Calculated properties

Crystal; System; Method; Bader charge of the reacting Mo atom at the transition state [e]; Bader charge of the reacting C atom at the transition state [e]; Bader charge of the reacting H atom at the transition state [e]
clean Mo(110) surface; "reaction EtSH → C2H5S* + H* (by C-H scission; EtSH = ethanethiol), 1.12 nm² cell"; r2SCAN+rVV10; 0.21; -0.25; -0.12